First-principles data

Q: What does r²SCAN+rVV10 give for Mo(CO)6 adsorbed on β-Si₃N₄(0001) with 6.0 OH/nm² and 6.0 NH/nm² (1.50 nm² supercell) (remark: the slab has a lower form)?
A: The shortest distance from the molecule's O to the surface's H is 2.43 Å and the total Bader charge of the adsorbed molecule is -0.01 e.

Task: estimate the r²SCAN+rVV10 result for RuO4 adsorbed on a full inhibitor layer of (dimethylamino)dimethyl(octyl)silane (bound by SiMe2(nOct)(NMe2) + H* → SiC10H23* + C2H7N; 0.7 per nm²) on methylated amorphous SiO₂ as a model for SiOCH, with 2.8 Si–CH₃ nm⁻² and 1.4 OH nm⁻² (1.45 nm² supercell) (remark: one patch of a glass that a learned potential made; the slab may have a lower form).
Answer: shortest distance from the molecule's O to the surface's H 2.48 Å, vertical distance of the precursor's Ru above the undisturbed layer's highest heavy atom 0.3 Å and total Bader charge of the adsorbed molecule -0.04 e

Task: estimate the r²SCAN+rVV10 result for MoO2Cl2 adsorbed on a full inhibitor layer of dichlorodimethylsilane (bound by SiMe2Cl2 + H* → SiC2H6Cl* + HCl; 3.6 per nm²), less one molecule per cell, on a-Al₂O₃ (7.2 OH/nm²) (1.11 nm² supercell) (remark: one patch of a glass that a learned potential made; the slab has a lower form).
Answer: shortest distance from the molecule's O to the surface's H 1.88 Å, vertical distance of the precursor's Mo above the undisturbed layer's highest heavy atom -1.0 Å and total Bader charge of the adsorbed molecule -0.03 e